Simulation summary

Within r²SCAN+rVV10, BaAg4Sb3 (P4/mmm) is found to have an interband ε_2 at 0.5 eV of 20, an interband ε_2 at 0.75 eV of 11, an interband ε_2 at 1 eV of 14, an interband ε_2 at 1.25 eV of 12, an interband ε_2 at 1.5 eV of 9.9 and an interband ε_2 at 2 eV of 11. Within DFT (r2SCAN), YMg4Ag5 (P4/mmm) is found to have an interband ε_2 at 0.5 eV of 84, an interband ε_2 at 0.75 eV of 30, an interband ε_2 at 1 eV of 16, an interband ε_2 at 1.25 eV of 12, an interband ε_2 at 1.5 eV of 8.9 and an interband ε_2 at 2 eV of 10. Ca3Ru (Pnma) was studied in DFT (r2SCAN), where its interband ε_2 at 0.5 eV equals 48, its interband ε_2 at 0.75 eV equals 41, its interband ε_2 at 1 eV equals 30, its interband ε_2 at 1.25 eV equals 24, its interband ε_2 at 1.5 eV equals 20 and its interband ε_2 at 2 eV equals 17. YC2 (C2/m) was studied in DFT (r2SCAN), where its interband ε_2 at 3 eV equals 7.4 and its interband ε_2 at 5 eV equals 5.4. Sc3RuPt2Ge3 (Amm2) was studied in DFT (r2SCAN), where its interband ε_2 at 3 eV equals 15 and its interband ε_2 at 5 eV equals 10. Within DFT (r2SCAN), Y4Pd2InGe4 (C2/m) is found to have an interband ε_2 at 0.5 eV of 39, an interband ε_2 at 0.75 eV of 21, an interband ε_2 at 1 eV of 16, an interband ε_2 at 1.25 eV of 23, an interband ε_2 at 1.5 eV of 24 and an interband ε_2 at 2 eV of 22. Within DFT (r2SCAN), CaLaPd4In2 (P-6m2) is found to have an interband ε_2 at 0.5 eV of 85, an interband ε_2 at 0.75 eV of 35, an interband ε_2 at 1 eV of 17, an interband ε_2 at 1.25 eV of 12, an interband ε_2 at 1.5 eV of 12 and an interband ε_2 at 2 eV of 8.0. Within DFT (r2SCAN), SrPdZn2Si (Imm2) is found to have an interband ε_2 at 3 eV of 7.7 and an interband ε_2 at 5 eV of 6.4. Ru2ZrGa (P4/mmm) was studied in DFT (r2SCAN), where its interband ε_2 at 3 eV equals 17 and its interband ε_2 at 5 eV equals 15. Cu2GaAl (Pmmn) was studied in DFT (r2SCAN), where its interband ε_2 at 0.5 eV equals 79, its interband ε_2 at 0.75 eV equals 60, its interband ε_2 at 1 eV equals 43, its interband ε_2 at 1.25 eV equals 33, its interband ε_2 at 1.5 eV equals 36 and its interband ε_2 at 2 eV equals 43. Co3Ni (Cmmm) was studied in DFT (r2SCAN), where its interband ε_2 at 0.5 eV equals 71, its interband ε_2 at 0.75 eV equals 46, its interband ε_2 at 1 eV equals 33, its interband ε_2 at 1.25 eV equals 27, its interband ε_2 at 1.5 eV equals 21 and its interband ε_2 at 2 eV equals 18. CaAu6Zn6 (Immm) was studied in DFT (r2SCAN), where its interband ε_2 at 3 eV equals 6.4 and its interband ε_2 at 5 eV equals 5.3.